Computed values

the gas-phase dissociative electron attachment e⁻ + Hf(EtCp)(NMe2)3 → Hf(NMe2)3⁻ + EtCp
functional: r2SCAN-D4//ωB97X-D3(BJ)
remark: not checked against measurements
thermodynamic threshold energy at 0 K: 3.97 eV

O₂CH⁻ formation via the gas-phase ion-pair process Ag(O₂CH) + e → O₂CH⁻ + Ag⁺ + e
functional: CCSD(T)//ωB97X-D3(BJ)
remark: not checked against measurements
thermodynamic threshold energy at 0 K: 7.21 eV

MnO₃⁻ + Cl dissociation channel of electron attachment to an isolated MnO₃Cl molecule
functional: r2SCAN-D4//ωB97X-D3(BJ)
remark: not checked against measurements; the double hybrid and the other functionals disagree
thermodynamic threshold energy at 0 K: -0.32 eV

gas-phase dissociative electron attachment e⁻ + MoCl(OMe) → MoCl + OCH3⁻
functional: PBE0-D3(BJ)//ωB97X-D3(BJ)
remark: not checked against measurements
thermodynamic threshold energy at 0 K: 2.03 eV

the gas-phase dissociative electron attachment e⁻ + GaMe2Et → GaMeEt⁻ + CH3
functional: ωB97M-V//ωB97X-D3(BJ)
remark: not checked against measurements
thermodynamic threshold energy at 0 K: 2.20 eV

gas-phase dissociative ionization e⁻ + InMe2Cl → InMeCl⁺ + CH3 + 2 e⁻
functional: B2GP-PLYP-D3(BJ)//ωB97X-D3(BJ)
remark: not checked against measurements
thermodynamic threshold energy at 0 K: 9.51 eV

dissociative (e,2e) ionization of gas-phase SnH(CF₃) to CF₃⁺ and neutral SnH
functional: ωB97M-V//ωB97X-D3(BJ)
remark: not checked against measurements
thermodynamic threshold energy at 0 K: 11.31 eV

the gas-phase dissociative ionization e⁻ + ZrF(OH)3 → ZrF(OH)2 + OH⁺ + 2 e⁻
functional: r2SCAN-D4//ωB97X-D3(BJ)
remark: not checked against measurements
thermodynamic threshold energy at 0 K: 18.29 eV

gas-phase dissociative electron attachment e⁻ + MoOCl(OtBu) → MoCl(OtBu) + O⁻
functional: B2GP-PLYP-D3(BJ)//ωB97X-D3(BJ)
remark: not checked against measurements
thermodynamic threshold energy at 0 K: 5.59 eV

gas-phase ion-pair formation e⁻ + Rh(acac) → Rh⁺ + acac⁻ + e⁻, acac: acetylacetonato
functional: PBE0-D3(BJ)//ωB97X-D3(BJ)
remark: not checked against measurements; a ground state's spin is unsure; an atom's spin-orbit lowering may be too small
thermodynamic threshold energy at 0 K: 8.06 eV

e + CH₃F → H + CH₂F+ + 2e (dissociative ionization, gas phase)
functional: CCSD(T)//ωB97X-D3(BJ)
thermodynamic threshold energy at 0 K: 13.28 eV

gas-phase dissociative ionization e⁻ + TaCl3(OMe) → TaCl2(OMe) + Cl⁺ + 2 e⁻
functional: PBE0-D3(BJ)//ωB97X-D3(BJ)
remark: not checked against measurements
thermodynamic threshold energy at 0 K: 17.32 eV

the gas-phase dissociative ionization e⁻ + BOBr → BO⁺ + Br + 2 e⁻
functional: CCSD(T)//ωB97X-D3(BJ)
remark: not checked against measurements
thermodynamic threshold energy at 0 K: 17.33 eV

process CFCl₂I(g) + e⁻ → CFClI(g) + Cl⁺(g) + 2e⁻
functional: ωB97M-V//ωB97X-D3(BJ)
thermodynamic threshold energy at 0 K: 16.18 eV

gas-phase ion-pair formation e⁻ + FeCpH(CO)2 → FeCpH(CO)⁻ + CO⁺ + e⁻
functional: r2SCAN-D4//ωB97X-D3(BJ)
remark: not checked against measurements
thermodynamic threshold energy at 0 K: 14.77 eV

e + IrHF₃ → H + IrF₃+ + 2e (dissociative ionization, gas phase)
functional: B2GP-PLYP-D3(BJ)//ωB97X-D3(BJ)
remark: not checked against measurements; includes a large, rough spin-orbit shift; a ground state's spin is unsure
thermodynamic threshold energy at 0 K: 13.19 eV

the gas-phase ion-pair formation e⁻ + SeHMe → SeMe⁺ + H⁻ + e⁻
functional: B2GP-PLYP-D3(BJ)//ωB97X-D3(BJ)
remark: not checked against measurements
thermodynamic threshold energy at 0 K: 11.38 eV

the gas-phase dissociative electron attachment e⁻ + Si(CH2Ph)(OMe)3 → Si(CH2Ph)(OMe)2⁻ + OCH3
functional: B2GP-PLYP-D3(BJ)//ωB97X-D3(BJ)
remark: not checked against measurements
thermodynamic threshold energy at 0 K: 3.89 eV

the gas-phase dissociative electron attachment e⁻ + WClBr2 → WClBr⁻ + Br
functional: r2SCAN-D4//ωB97X-D3(BJ)
remark: not checked against measurements; a ground state's spin is unsure
thermodynamic threshold energy at 0 K: 2.01 eV

gas-phase dissociative ionization e⁻ + AlCl(NMe2) → AlCl + NMe2⁺ + 2 e⁻
functional: B2GP-PLYP-D3(BJ)//ωB97X-D3(BJ)
remark: not checked against measurements; a ground state's spin is unsure; the ion is taken intact, though it has a lower isomer
thermodynamic threshold energy at 0 K: 10.77 eV

gas-phase dissociative ionization e⁻ + IrCp(C2Me2)(CO) → IrCp(C2Me2)⁺ + CO + 2 e⁻, C2Me2: 2-butyne
functional: r2SCAN-D4//ωB97X-D3(BJ)
remark: not checked against measurements
thermodynamic threshold energy at 0 K: 8.41 eV

dissociative electron attachment to gas-phase Te(SH) giving SH⁻ and Te
functional: CCSD(T)//ωB97X-D3(BJ)
remark: not checked against measurements
thermodynamic threshold energy at 0 K: -0.06 eV

gas-phase DEA channel AsO₂(OH) + e⁻ → AsO₂ + OH⁻
functional: CCSD(T)//ωB97X-D3(BJ)
remark: not checked against measurements
thermodynamic threshold energy at 0 K: 1.50 eV

the gas-phase dissociative electron attachment e⁻ + In(dmae) → In + dmae⁻, dmae: 2-dimethylaminoethoxo
functional: B2GP-PLYP-D3(BJ)//ωB97X-D3(BJ)
remark: not checked against measurements
thermodynamic threshold energy at 0 K: 2.20 eV

the gas-phase dissociative electron attachment e⁻ + IrOBr → IrO⁻ + Br
functional: ωB97M-V//ωB97X-D3(BJ)
remark: not checked against measurements
thermodynamic threshold energy at 0 K: 1.42 eV

gas-phase dissociative ionization e⁻ + CoCl2(PMe3) → CoCl(PMe3)⁺ + Cl + 2 e⁻
functional: r2SCAN-D4//ωB97X-D3(BJ)
remark: not checked against measurements
thermodynamic threshold energy at 0 K: 10.71 eV

the gas-phase dissociative ionization e⁻ + AlCl(OH)2 → Al(OH)2 + Cl⁺ + 2 e⁻
functional: PBE0-D3(BJ)//ωB97X-D3(BJ)
remark: not checked against measurements
thermodynamic threshold energy at 0 K: 17.93 eV

gas-phase ion-pair formation e⁻ + RuCpEt(CO) → RuCp(CO)⁺ + C2H5⁻ + e⁻
functional: ωB97M-V//ωB97X-D3(BJ)
remark: not checked against measurements
thermodynamic threshold energy at 0 K: 9.59 eV

gas-phase dissociative electron attachment e⁻ + HfCp(OH) → HfCp + OH⁻
functional: CCSD(T)//ωB97X-D3(BJ)
remark: not checked against measurements; spin-contaminated
thermodynamic threshold energy at 0 K: 3.86 eV

ZrF₂Cl⁻ + Cl dissociation channel of electron attachment to an isolated ZrF₂Cl₂ molecule
functional: PBE0-D3(BJ)//ωB97X-D3(BJ)
remark: not checked against measurements
thermodynamic threshold energy at 0 K: 3.96 eV

gas-phase dissociative electron attachment e⁻ + Rh(acac)(C4H6) → Rh(acac)⁻ + 1,3-C4H6, acac: acetylacetonato, ligand: butadiene
functional: PBE0-D3(BJ)//ωB97X-D3(BJ)
remark: not checked against measurements; a ground state's spin is unsure
thermodynamic threshold energy at 0 K: 2.48 eV

gas-phase dissociative electron attachment e⁻ + SH(NEt2) → SH⁻ + NEt2
functional: B2GP-PLYP-D3(BJ)//ωB97X-D3(BJ)
remark: not checked against measurements
thermodynamic threshold energy at 0 K: 0.25 eV